| crystal | space group | system | functional | result |
|---|---|---|---|---|
| In2BiS | No. 166 | - | optB86b-vdW | V/N 26.6 Å^3/atom |
| Cd2AsI | No. 122 | - | DFT-PBEsol | effective mass of electrons 0.07 m₀ |
| ordered In0.5Ga0.5Pd | No. 63 | - | DFT-HSE06 | average DOS within approximately ±0.2 eV of the Fermi level 0.241 states/eV per atom |
| Heusler Co2MnSb | - | at 3 GPa | DFT-PBEsol | magnetization M 1.46 Bohr magnetons per atom |